Computed values

We ran r2SCAN on an O atom (bonded to 2 Ga and 2 Zn; 3.39 Å from the defect) at interstitial H (charge -1; as a hydroxyl; nearest metals Ga at 2.4 Å, Zn at 2.5 Å, Zn at 2.6 Å, In at 2.7 Å and In at 2.8 Å) in amorphous InGaZnO4 quenched at 3 K/ps (remark: not checked against measurements; a learned potential made the glass; metals trap two of the electrons, and in HSE06 such forms are almost never as stable as charge +1; includes a lasting rearrangement of the glass; without the cell's charged background, about 0.2 eV higher per unit of positive charge; with the core hole its sign may differ) and found that its O 1s binding energy shift without final-state effects, relative to the O average in the defect-free film is 1.12 eV and its initial-state ΔBE(O 1s) vs. the same atom without the defect is 0.19 eV.
When the reaction O-H* + Si2Cl6 → O-Si(SiCl3)Cl2* + HCl on methylated a-SiO2 (SiOCH model) with 2.8 Si-CH3 and 1.4 OH per nm² (supercell area of 1.45 nm²) is calculated with ωB97M-V//r2SCAN+rVV10 (remark: r2SCAN+rVV10 missed its lab check on barriers; one patch of a glass that a learned potential made; the slab may have a lower form), the ΔE‡ (from the adsorbed state) is 0.89 eV and the ΔETS (vs. separated reactants) is 0.29 eV.
When the reaction RuO4 → RuO3* + O* at a full inhibitor layer of 1,3-dimethylimidazol-2-ylidene (bound by IMe → C5H7N2* + ½ H2; 3.4 per nm²) on clean TiN(100) (A = 1.78 nm², P = 10 Pa) is calculated with transition-state theory on r2SCAN+rVV10 (remark: not checked against measurements; from a constrained structure, not a true saddle; its electronic state is in doubt; other bonds change too; with estimated vibrations), the log10 of the net turnover frequency in s⁻¹ at 150 °C, neglecting competing reactions is 4.3, the log10 of the net turnover frequency in s⁻¹ at 250 °C, neglecting competing reactions is 4.3 and the log10 of the net turnover frequency in s⁻¹ at 350 °C, neglecting competing reactions is 4.2.
We ran r2SCAN on ruthenium aluminide in No. 221 (stretched along [100] with all other stress components relaxed to a constant 2 GPa hydrostatic tension, stress and strain in excess of their hydrostatic values) and found that its ΔV/V0 at 15% tensile strain is 6.1 %, its ΔV/V0 at 16.4% tensile strain is 6.6 %, its ΔV/V0 at 17.5% tensile strain is 6.8 %, its ΔV/V0 at 18.1% tensile strain is 6.8 %, its ΔV/V0 at 18.8% tensile strain is 6.7 % and its ΔV/V0 at 20% tensile strain is 6.7 %.
When the reaction H2O(g) → OH* + H* (dissociative adsorption; OH goes to the Al rest atom and H to the Al adatom) at an adatom and the nearest rest atom (bare Al and bare Al) on clean AlN(0001)-(2×2) surface with Al adatoms (simulation cell of area 1.00 nm²) is calculated with RPBE//r2SCAN+rVV10 (remark: not checked against measurements), the reactant Ead (negative for exothermic adsorption) is -1.19 eV and the ΔE_rxn (separated reactants → product) is -2.01 eV.
We ran ωB97M-V/SMD//B3LYP-D4 on the cleavage of the Ge–Ge bond in the Ge cluster model GeHF2-GeH3 by aqueous HF2⁻ (3 additional explicit water molecules, 1 M etchant, associative mechanism) (remark: this method missed its lab check) and found that its product-complex free energy at 25 °C, referenced to the free reactants is -3.8 kJ/mol.
When the band of the twist of SiH2 bonded to Cl and Ge (one mode per cell) at the reacting site after the step SiH2Cl2(g) → SiH2Cl* + Cl* (at neighbouring atoms of two dimers in one row (bare Ge and bare Ge)) on (2×1) Si(001) with H termination everywhere else (simulation cell of 2.4 nm²) is calculated with rev-vdW-DF2 (remark: the product may have lower forms), the harmonic vibrational wavenumber ν̃ is 675 1/cm.
We ran r2SCAN + Kubo-Greenwood on PBEsol geometries on randomly placed Si vacancies in palladium monosilicide in No. 62 (mean over directions with stationary atoms, defect-to-lattice-site ratio 6.2:100, or 12% of the silicon positions) (remark: not checked against measurements; a cell changed shape, which a film might not allow) and found that its residual resistivity ρ0 is 99.7 μΩ cm and its concentration-normalised residual resistivity of the defects is 16 μΩ cm per % of sites.
We ran CCSD(T)//ωB97X-D3(BJ) on the gas-phase ion-pair formation e⁻ + SiBrI2 → SiBrI⁺ + I⁻ + e⁻ (remark: not checked against measurements) and found that its thermodynamic threshold (T = 0 K) is 7.42 eV.
We ran HSE06-D3(BJ)//r2SCAN+rVV10 on the reaction [C2F3O2]* + MoO2Cl2 → Cl* + [C2F3O2]MoO2Cl* at a full inhibitor layer of CF3COOH (bound by CF3COOH + OH* → C2O2F3* + H2O; 3.6 per nm²) on amorphous Al2O3 with 7.2 OH per nm² (1.11 nm² cell) (remark: not checked against measurements; a chelated product may be lower; one patch of a glass that a learned potential made; other bonds change too; the slab has a lower form) and found that its ΔEr for forming the adsorbed products from the non-interacting reactants is 0.32 eV.
When a Zn atom (bonded to 5 O; 3.92 Å from the defect) at an O vacancy (charge +2; the missing O was bonded to 1 In and 3 Zn; nearest metals Zn at 2.0 Å, Zn at 2.0 Å, Zn at 2.3 Å, In at 2.7 Å and In at 3.3 Å) in amorphous InZnO_x (In/Zn = 2/1) is calculated with LAK on r2SCAN geometries (remark: such values missed their lab check; a learned potential made the glass), the ⁶⁷Zn NQCC (C_Q) is 8.2 MHz.
When an MFM capacitor at V = 0 (film: Pca21 Hf0.5Zr0.5O2 (001), both electrodes: W (110)) (8 cation planes thick, ordered alloy, bcc W strained to fit the film, abrupt single-domain model, polarization counted from cubic fluorite, with 1/2 O added for each outermost cation at its top interface, polarized toward the top interface, planes counted from the interface that the polarization points away from) is calculated with r2SCAN+rVV10 (remark: not checked against measurements), the avg. cation Bader charge, cation plane no. 7 is 2.66 e and the avg. cation Bader charge, cation plane no. 8 is 2.43 e.
We ran PBE0-D3(BJ)/SMD//B3LYP-D4 on the aqueous oxidation of the Si-Si bond of Si(SiH3)(OH)F-SiH3 (a cluster model of silicon) by peracetic acid (3 further explicit waters, etchant at 1 mol/L, multistep oxidation) (remark: this method missed its lab check) and found that its G_rel of the reactant complex (RC) at 25 °C, with the infinitely separated reactants set to zero is 14.6 kJ/mol, its relative Gibbs energy of TS1 (Si-O bond forming and H transfer, 25 °C, separated reactants taken as zero) is 42.8 kJ/mol, its Gibbs energy of the addition intermediate at 25 °C measured from the isolated reactants is 42.2 kJ/mol, its G_rel of TS2 (Si–O formation, Si–Si and O–O scission, 25 °C, zero at isolated reactants) is 50.6 kJ/mol and its product-complex free energy at 25 °C, referenced to the free reactants is -510.5 kJ/mol.
We ran transition-state theory on optB88-vdW//r2SCAN+rVV10 on the reaction [CH3O3S]* + Hf(NMe2)4 → NMe2* + [CH3O3S]Hf(NMe2)3 (Hf(NMe2)4 = tetrakis(dimethylamido)hafnium) at a full inhibitor layer of methanesulfonic acid (bound by MeSO3H + NH2* → CH3SO3* + NH3; 3.4 per nm²), less one molecule per cell, on a-Si3N4 surface bearing 4.3 NH2 groups and 4.3 NH groups per nm² (A = 1.16 nm², P = 10 Pa) (remark: not checked against measurements; an unconfirmed saddle; its edge-sharing tetrahedra may be unusually reactive; one patch of a glass that a learned potential made; the separated products may be too high; the slab has a lower form; with estimated vibrations) and found that its log10 of the net turnover frequency in s⁻¹ at 150 °C, neglecting competing reactions is -16.5, its log10 of the net turnover frequency in s⁻¹ at 250 °C, neglecting competing reactions is -14.8 and its log10 of the net turnover frequency in s⁻¹ at 350 °C, neglecting competing reactions is -13.6.
When the gas-phase reaction HfMe2 → HfMe + Me is calculated with a collision-limit estimate on CCSD(T)//PBE0-D3(BJ) (remark: not checked against measurements; spin-orbit coupling is treated only roughly), the log10 of the upper limit to the high-pressure-limit rate constant (s⁻¹) at 200 °C is -16.1, the log10 of the upper limit to the high-pressure-limit rate constant (s⁻¹) at 300 °C is -10.4 and the log10 of the upper limit to the high-pressure-limit rate constant (s⁻¹) at 400 °C is -6.4.
We ran RPBE on rescaled r2SCAN geometries on a free-standing 1.55 nm diameter [111] nanowire of rhodium aluminide in No. 221 (74 atoms per unit cell, composition Al37Rh37) (remark: this method missed its lab check on elements' work functions) and found that its work function Φ is 4.49 eV.
When the conversion of adsorbed CH3C(CH3)N and adsorbed oxygen into adsorbed CH3C(CH2)N and adsorbed OH on Co(0001) is calculated with rev-vdW-DF2 (remark: this method missed its lab check), the ETS − EIS, with the reactants adsorbed separately as the initial state is 1.01 eV.
We ran RPBE//rev-vdW-DF2 on the reaction Rh(Me-amd)(CO)2* → Rh(Me-amd)(CO)* + CO* on Si-terminated MnP-type RhSi(011) (axes b < a < c) (Me-amd: N,N'-dimethylacetamidinate) (remark: this method puts whole depositions too far uphill) and found that its ΔrE for separately adsorbed species is -0.10 eV.
We ran PBEsol on rescaled r2SCAN geometries on a free-standing 0.64 nm thick (110) film of AlIr in No. 221 (3 atomic planes, ordered array of 7.9 O adatoms per nm² on the upper surface, at 300 K, current flow in the [1-10] direction) (remark: not checked against measurements) and found that its ballistic conductance normalised to width is 3.94 G₀/nm, its area-specific ballistic conductance G_bal/A is 0.481 ×10¹⁵ S/m², its (G_bal/A)/(G_bal/A)_bulk is 1.50, its electrical conductivity normalized to the bulk value for the same constant relaxation time is 0.633 and its ballistic conductance normalized to the clean-film value in the same crystallographic direction is 0.557.
When gaseous WCp(CO)(NO)⁺ (doublet, cation of: carbonyl(cyclopentadienyl)(nitrosyl)tungsten) is calculated with ωB97X-D3(BJ), the minimum W–C distance between central atom and ligand is 2.082 Å, the longest W(center)–C(ligand) distance is 2.367 Å, the tungsten–nitrogen distance is 1.809 Å, the C–W–Ct angle (Ct = cyclopentadienyl centroid) is 121 °, the bond angle ∠(C–W–N) is 90 ° and the cyclopentadienyl–tungsten–nitrogen angle is 123 °.
When interstitial Pt in ZrO2 in P42/nmc is calculated with HSE06 (remark: a lower state may be missing; spin-orbit coupling matters here, and is left out; less sure for a partly filled d or f shell; an unsure finite-size correction; the host's gap may be too narrow; this method missed its lab check), the charge-state transition level (+5/+4) referenced to the VBM is 1.20 eV and the charge-state transition level (+5/+4) under the CBM is 4.54 eV.
We ran PBE0-D3(BJ)//ωB97X-D3(BJ) on gaseous NiCl2(py)⁺ (doublet, cation of: dichloro(pyridine)nickel) (remark: a ground state's spin is unsure) and found that its change in electronic energy from doublet to quartet is -0.17 eV.
We ran TASK on nitrogen vacancy (V_N) in the vicinity of the SiO2/GaN(1-100) interface (d = 1.8 Å from interface 2 into GaN, NN: 4 Ga) (remark: one site in one model; one charge is only metastable; not converged with the cell's size; the same calculation in HSE06 missed its lab check) and found that its ε(-1/-2) − E_VBM, GaN is 4.52 eV and its ε(-2/-3) − E_VBM, GaN is 4.13 eV.
We ran r2SCAN+rVV10 on zinc- and silicon-codoped wurtzite GaN, with 4.17% and 4.17% of cation sites occupied, respectively (zero external stress, single Ga44Zn2Si2N48 SQS cell, concerted ferroelectric switching via layered hexagonal geometry) and found that its transition-state cell volume normalised by the number of cation sites is 22.03 Å3, its c/a ratio in the transition-state geometry is 1.424 and its theoretical bandgap energy (at the transition state) is 1.91 eV.
When the reaction NiCp(NO)* → Ni(cyclo[CCHCHCHCH])(NO)* + H* on Si-terminated NiSi2(111) is calculated with optB88-vdW//rev-vdW-DF2 (remark: this method puts whole depositions too far uphill), the ΔrE for separately adsorbed species is -0.27 eV.
When the reaction Pd(acac)* + Cl* → Pd vacancy + PdCl(acac)(g) at a top Pd atom (originally bonded to 4 Cl) on α-PdCl2, (110) surface (cell area 1.55 nm²) is calculated with r2SCAN+rVV10 (remark: not checked against measurements; a state may be metastable), the energy change on desorption of the etch product is 3.67 eV.
When InGaZnO4:Sn (R3m, 25% substitution on the In site, [Sn] = 3.1×10²¹ cm⁻³) (gallium and zinc occupying different crystal layers, neutral dopant superlattice, r2SCAN cell parameters of the undoped host, SOC excluded) is calculated with r2SCAN (remark: the same calculation in HSE06 missed its lab check), the optical effective mass along the c axis (undoped host, rigid bands, same electron concentration) is 1.01 mₑ and the conductivity effective mass perpendicular to c (pristine host, rigid-band model, same electron density) is 0.561 mₑ.
When beta-BiPd (r²SCAN geometry, b < a < c setting) is calculated with r2SCAN + spin-orbit coupling, the (ρ₀λ)_a, constant mean free path is 14.7 ×10⁻¹⁶ Ω m², the ρλ along the b axis at constant λ is 14.7 ×10⁻¹⁶ Ω m², the ρλ along the c axis at constant λ is 18.6 ×10⁻¹⁶ Ω m² and the ρλ (constant λ, from direction-averaged σ) is 15.8 ×10⁻¹⁶ Ω m².
We ran rev-vdW-DF2 on adsorbed MoOBr4 on the Mo–Si-terminated t-MoSi2(110) surface (t = tetragonal) and found that its zero-point energy change on adsorption (ΔZPE) is 0.01 eV, its net atoms-in-molecules (AIM) charge of the adsorbate is -1.30 e, its ΔΦ upon adsorption (1 adsorbate per 1.25 nm²) is 1.23 eV and its upper end of the adsorbate's harmonic vibrational spectrum is 629 1/cm.
When a full inhibitor layer of pinacolborane (bound by HBpin + H* → BC6H12O2* + H2) on a-HfO2 with an OH site density of 6.7 sites/nm² (1.19 nm² supercell, coverage of 3.3 molecules/nm²) is calculated with ωB97M-V//r2SCAN+rVV10 (remark: r2SCAN+rVV10 missed its lab check on layers' densities and losses; one patch of a glass that a learned potential made; sensitive to the site; the full layer is bonded otherwise than a lone molecule), the average reaction energy per molecule is -1.58 eV and the ΔE_rxn for re-adsorbing the most weakly bound molecule is -1.25 eV.
When gaseous Hf(cyclo[NSiH2NHSiH2])(CH3)2Cp is calculated with ωB97X-D3(BJ), the permanent dipole moment is 1.33 D.
When the gas-phase reaction SiMe(NH2)3 → SiMe(NH2)2 + NH2 is calculated with PBE0-D3(BJ) (remark: not checked against measurements), the bond dissociation energy at 298 K (as an enthalpy) is 447.3 kJ/mol and the reaction entropy ΔSr (298 K, 1 bar) is 182 J/(mol K).